Calculated properties

CS14 in R-3m, at 3 GPa; rVV10; lowest optical phonon at the zone centre (negative if imaginary): 38.24 cm⁻¹
Co4Pt4Ni in I4/mmm; EAM (force field); lowest optical phonon at the zone centre (negative if imaginary): 84.06 cm⁻¹
BiRbSTe in R3m; optPBE-vdW; lowest optical phonon at the zone centre (negative if imaginary): 47.45 cm⁻¹
AgGeSeF in P4/nmm; PET-MAD-S 1.6 (machine-learned potential); lowest optical phonon at the zone centre (negative if imaginary): -177.5 cm⁻¹
CoCu in R-3m; PET-OMat-S (machine-learned potential); lowest optical phonon at the zone centre (negative if imaginary): 126.7 cm⁻¹
NiSi2ZnZr in I-4m2; PBEsol; lowest optical phonon at the zone centre (negative if imaginary): 146.2 cm⁻¹
Cd2SSe3Zn2 in P3m1; Stillinger-Weber (force field); lowest optical phonon at the zone centre (negative if imaginary): 51.88 cm⁻¹
Co3Mn2Si in P63/mmc; PBEsol; lowest optical phonon at the zone centre (negative if imaginary): 105.1 cm⁻¹
CdSe3Zn2 in Cmc21; r2SCAN; lowest optical phonon at the zone centre (negative if imaginary): 44.99 cm⁻¹
ordered PbS0.5Se0.5 in R3m; r2SCAN+rVV10; lowest optical phonon at the zone centre (negative if imaginary): 40.33 cm⁻¹
GeHf3Si5 in C2; PBEsol; lowest optical phonon at the zone centre (negative if imaginary): 96.02 cm⁻¹
NiGe3S4 in Pmmm; MACE-MPA-0 (machine-learned potential); lowest optical phonon at the zone centre (negative if imaginary): -136.3 cm⁻¹
MoSe3Sr in Pm-3m; PBEsol; lowest optical phonon at the zone centre (negative if imaginary): -78.47 cm⁻¹
P2Sn in Pa-3; SevenNet-0 (machine-learned potential); lowest optical phonon at the zone centre (negative if imaginary): 55.21 cm⁻¹
CoCu3Ir4Sr8 in R3m; SevenNet-0 (machine-learned potential); lowest optical phonon at the zone centre (negative if imaginary): 48.52 cm⁻¹
C10H8I2N2Pt in C2/c, at 4 GPa; rVV10; lowest optical phonon at the zone centre (negative if imaginary): 21.54 cm⁻¹
NbSbTi in P4/nmm; PET-OMat-S (machine-learned potential); lowest optical phonon at the zone centre (negative if imaginary): 96.10 cm⁻¹
Al3As2Ga3Sb4 in P3m1; PET-OMat-S (machine-learned potential); lowest optical phonon at the zone centre (negative if imaginary): 31.09 cm⁻¹
TiTaNiSi5 in P4/mmm; PBEsol; lowest optical phonon at the zone centre (negative if imaginary): -147.9 cm⁻¹
GeHfIrMn in F-43m; MACE-MPA-0+D3(BJ) (machine-learned potential); lowest optical phonon at the zone centre (negative if imaginary): 147.1 cm⁻¹
Cu8InSn2 in C2/m; r2SCAN; lowest optical phonon at the zone centre (negative if imaginary): 59.88 cm⁻¹
SeSn3Te2 in P-3m1, uniaxial strain ∥ [0001]: -1%; AM05; lowest optical phonon at the zone centre (negative if imaginary): 19.27 cm⁻¹
C2H4O2SSe in Pc, at 3 GPa; HSE06+D3(BJ); lowest optical phonon at the zone centre (negative if imaginary): 41.29 cm⁻¹
CdCr2GeO6 in R3; r2SCAN; lowest optical phonon at the zone centre (negative if imaginary): 116.1 cm⁻¹
C24H22N2O4 in P-1, at 1.5 GPa; r2SCAN+D3(BJ); lowest optical phonon at the zone centre (negative if imaginary): 40.79 cm⁻¹
C6H6BrN in P21/m, at 3 GPa; rVV10; lowest optical phonon at the zone centre (negative if imaginary): 32.99 cm⁻¹
Cu5PbSn in P4/mmm; PET-OMat-S (machine-learned potential); lowest optical phonon at the zone centre (negative if imaginary): 50.68 cm⁻¹
O8Se2SrTl2 in R-3m; PBEsol; lowest optical phonon at the zone centre (negative if imaginary): -63.08 cm⁻¹; mean electronic relative permittivity: 3.852; long-wavelength refractive index (mean over directions): 1.963; birefringence (extraordinary less ordinary index): 0.057
Ru2Co2Ni3 in Cmmm; SevenNet-0 (machine-learned potential); lowest optical phonon at the zone centre (negative if imaginary): -79.80 cm⁻¹
Sc4ZrO in C2/c; SevenNet-0 (machine-learned potential); lowest optical phonon at the zone centre (negative if imaginary): -242.4 cm⁻¹
α-KrF2 in I4/mmm, at 4 GPa; r2SCAN+D3(BJ); lowest optical phonon at the zone centre (negative if imaginary): 191.4 cm⁻¹
Cd2Pb8SSe3Te6 in Pm; PET-OMAD-S (machine-learned potential); lowest optical phonon at the zone centre (negative if imaginary): 12.44 cm⁻¹